Computed values

With DD-PBE0 on HSE06 geometries, we obtain for the titanium–magnesium complex (Ti$_{Si}$–Mg$_{Si}$) in 4H-SiC (4H polytype, charge -1, spin 1/2, on the quasi-cubic site of Si and the quasi-cubic site of Si, about C1 symmetry, nucleus: C with 4 Si at 1.88 to 1.90 Å, 2.86 Å from the atom with the most spin) an isotropic HFCC for ¹³C of 13.4 MHz, a ¹³C anisotropic hyperfine parameter b (A∥ = a + 2b) of 7.19 MHz and a spin density integrated over the atom's Voronoi cell of 0.064 electrons.